Simulation summary

Q: What does HSE06 + SOC give for In0.875Ga0.125As/In0.8125Al0.1875As on GaSb(001)?
A: The conduction band step from In₀.₈₇₅Ga₀.₁₂₅As to In₀.₈₁₂₅Al₀.₁₈₇₅As is 0.242 eV, the valence band step from In₀.₈₁₂₅Al₀.₁₈₇₅As to In₀.₈₇₅Ga₀.₁₂₅As is 0.0870 eV, the computed E_g(In₀.₈₇₅Ga₀.₁₂₅As) is 0.218 eV and the computed E_g(In₀.₈₁₂₅Al₀.₁₈₇₅As) is 0.548 eV.

Task: estimate the HSE06 + SOC result for the Ga₀.₇₅In₀.₂₅As/In₀.₂₅Al₀.₁₂₅Ga₀.₆₂₅As heterojunction on In₀.₁₂₅Al₀.₈₇₅As(001).
Answer: conduction band step from Ga0.75In0.25As to In0.25Al0.125Ga0.625As 0.134 eV, valence band step from In0.25Al0.125Ga0.625As to Ga0.75In0.25As 0.0666 eV, computed E_g(Ga0.75In0.25As) 0.908 eV and computed E_g(In₀.₂₅Al₀.₁₂₅Ga₀.₆₂₅As) 1.11 eV

Q: What does HSE06 + SOC give for the Ga₀.₈₁₂₅In₀.₁₈₇₅As/Ga₀.₆₂₅Al₀.₃₇₅As heterojunction on GaAs(001)?
A: The conduction band step from Ga0.8125In0.1875As to Ga0.625Al0.375As is 0.488 eV, the valence band step from Ga0.625Al0.375As to Ga0.8125In0.1875As is 0.304 eV, the computed E_g(Ga0.8125In0.1875As) is 1.02 eV and the computed E_g(Ga0.625Al0.375As) is 1.81 eV.

Task: estimate the HSE06 + SOC result for the Si/Ge₀.₉₆₈₇₅Si₀.₀₃₁₂₅ heterojunction on Si(001).
Answer: conduction band step from Si to Ge0.96875Si0.03125 0.375 eV, valence band step from Ge0.96875Si0.03125 to Si -1.02 eV, computed E_g(Si) 1.12 eV and computed E_g(Ge0.96875Si0.03125) 0.483 eV

Q: What does HSE06 + SOC give for the InP₀.₆₂₅As₀.₃₇₅/Al₀.₃₁₂₅In₀.₆₈₇₅P heterojunction on InP(001)?
A: The conduction band step from InP0.625As0.375 to Al0.3125In0.6875P is 0.591 eV, the valence band step from Al0.3125In0.6875P to InP0.625As0.375 is 0.288 eV, the computed E_g(InP0.625As0.375) is 0.956 eV and the computed E_g(Al0.3125In0.6875P) is 1.83 eV.

Q: What does HSE06 + SOC give for the GaSb0.5As0.5/Al0.4375Ga0.5625As0.5625Sb0.4375 heterojunction on GaSb0.5As0.5(001)?
A: The conduction band step from GaSb0.5As0.5 to Al0.4375Ga0.5625As0.5625Sb0.4375 is 0.317 eV, the valence band step from Al0.4375Ga0.5625As0.5625Sb0.4375 to GaSb0.5As0.5 is 0.229 eV, the computed E_g(GaSb0.5As0.5) is 0.754 eV and the computed E_g(Al₀.₄₃₇₅Ga₀.₅₆₂₅As₀.₅₆₂₅Sb₀.₄₃₇₅) is 1.30 eV.

Task: estimate the HSE06 + SOC result for the Zn₀.₈₇₅Mg₀.₁₂₅O/ZnO heterojunction on ZnO(101̄0).
Answer: conduction band step from Zn0.875Mg0.125O to ZnO -0.157 eV, computed E_g(Zn0.875Mg0.125O) 2.73 eV and computed E_g(ZnO) 2.47 eV

Q: What does HSE06 + SOC give for the MgSe₀.₈₁₂₅S₀.₁₈₇₅/Hg₀.₅Zn₀.₅Se₀.₆₈₇₅Te₀.₃₁₂₅ heterojunction on InP(001)?
A: The conduction band step from MgSe0.8125S0.1875 to Hg0.5Zn0.5Se0.6875Te0.3125 is -1.41 eV, the valence band step from Hg0.5Zn0.5Se0.6875Te0.3125 to MgSe0.8125S0.1875 is -1.63 eV, the computed E_g(MgSe0.8125S0.1875) is 3.61 eV and the computed E_g(Hg₀.₅Zn₀.₅Se₀.₆₈₇₅Te₀.₃₁₂₅) is 0.570 eV.

Q: What does HSE06 + SOC give for the Ga₀.₁₈₇₅In₀.₈₁₂₅As/In₀.₆₈₇₅Al₀.₂₅Ga₀.₀₆₂₅As₀.₅P₀.₅ heterojunction on InP(001)?
A: The conduction band step from Ga0.1875In0.8125As to In0.6875Al0.25Ga0.0625As0.5P0.5 is 0.534 eV, the valence band step from In0.6875Al0.25Ga0.0625As0.5P0.5 to Ga0.1875In0.8125As is 0.403 eV, the computed E_g(Ga0.1875In0.8125As) is 0.421 eV and the computed E_g(In₀.₆₈₇₅Al₀.₂₅Ga₀.₀₆₂₅As₀.₅P₀.₅) is 1.36 eV.

Q: What does HSE06 + SOC give for the ZnO/Mg₀.₁₂₅Cd₀.₂₅Zn₀.₆₂₅O heterojunction on ZnO(101̄0)?
A: The conduction band step from ZnO to Mg₀.₁₂₅Cd₀.₂₅Zn₀.₆₂₅O is -0.320 eV, the computed E_g(ZnO) is 2.47 eV and the computed E_g(Mg₀.₁₂₅Cd₀.₂₅Zn₀.₆₂₅O) is 2.12 eV.

Task: estimate the HSE06 + SOC result for the Zn0.8125Cd0.1875O/Zn0.75Cd0.25O heterojunction on Zn0.8125Cd0.1875O(101̄0).
Answer: conduction band step from Zn0.8125Cd0.1875O to Zn0.75Cd0.25O -0.0995 eV, computed E_g(Zn0.8125Cd0.1875O) 1.95 eV and computed E_g(Zn0.75Cd0.25O) 1.92 eV

Task: estimate the HSE06 + SOC result for the Ge₀.₁₈₇₅Si₀.₈₁₂₅/Ge₀.₈₇₅Si₀.₁₂₅ heterojunction on Ge(001).
Answer: conduction band step from Ge0.1875Si0.8125 to Ge0.875Si0.125 0.646 eV, valence band step from Ge0.875Si0.125 to Ge0.1875Si0.8125 -0.348 eV, computed E_g(Ge0.1875Si0.8125) 0.513 eV and computed E_g(Ge0.875Si0.125) 0.811 eV

Q: What does HSE06 + SOC give for the ZnSe₀.₅₆₂₅S₀.₄₃₇₅/MgS heterojunction on GaAs(001)?
A: The conduction band step from ZnSe0.5625S0.4375 to MgS is 0.523 eV, the valence band step from MgS to ZnSe0.5625S0.4375 is 1.47 eV, the computed E_g(ZnSe0.5625S0.4375) is 2.54 eV and the computed E_g(MgS) is 4.53 eV.

Task: estimate the HSE06 + SOC result for the Ga0.6875Al0.3125N/Ga0.8125Al0.1875N heterojunction on Ga0.8125Al0.1875N(0001).
Answer: conduction band step from Ga0.6875Al0.3125N to Ga0.8125Al0.1875N -0.157 eV, computed E_g(Ga0.6875Al0.3125N) 3.85 eV and computed E_g(Ga0.8125Al0.1875N) 3.60 eV

Q: What does HSE06 + SOC give for the Ga₀.₁₈₇₅Al₀.₈₁₂₅N/Ga₀.₄₃₇₅Al₀.₅₆₂₅N heterojunction on AlN(0001)?
A: The conduction band step from Ga0.1875Al0.8125N to Ga0.4375Al0.5625N is -0.370 eV, the computed E_g(Ga0.1875Al0.8125N) is 5.18 eV and the computed E_g(Ga0.4375Al0.5625N) is 4.54 eV.

Task: estimate the HSE06 + SOC result for the In₀.₆₈₇₅Ga₀.₃₁₂₅As₀.₅₆₂₅Sb₀.₄₃₇₅/Ga₀.₈₁₂₅Al₀.₁₈₇₅Sb heterojunction on InP₀.₅Sb₀.₅(001).
Answer: conduction band step from In0.6875Ga0.3125As0.5625Sb0.4375 to Ga0.8125Al0.1875Sb 0.690 eV, valence band step from Ga0.8125Al0.1875Sb to In0.6875Ga0.3125As0.5625Sb0.4375 -0.159 eV, computed E_g(In₀.₆₈₇₅Ga₀.₃₁₂₅As₀.₅₆₂₅Sb₀.₄₃₇₅) 0.0742 eV and computed E_g(Ga0.8125Al0.1875Sb) 0.606 eV